DFT results

At the r2SCAN level, Sn_Ga-substituted α-Ga2O3 (R-3c) at an Sn fraction of 1.56% on the Ga site, 6.5×10²⁰ cm⁻³ (neutral dopants in a periodic supercell, undoped r2SCAN lattice parameters, without SOC) (remark: the same calculation in HSE06 missed its lab check) shows a m_opt,∥c (undoped host, RBA, matched electron concentration) of 0.385 m_0 and an optical effective mass for E ⊥ c (pure host, rigid bands, equal electron count) of 0.368 m_0.
According to r2SCAN, W-doped InGaZnO4 (R3m, 4% of Ga sites, 4.9×10²⁰ cm⁻³) (Ga–Zn layer-segregated crystal, periodically repeated neutral dopant, fixed undoped r2SCAN cell, 3m-symmetric site, no spin–orbit coupling) (remark: the same calculation in HSE06 missed its lab check; another form is close in energy, and other methods may prefer it) has a m_opt,∥c (undoped host, RBA, matched electron concentration) of 0.355 m_0 and an optical effective mass for E ⊥ c (pure host, rigid bands, equal electron count) of 0.354 m_0.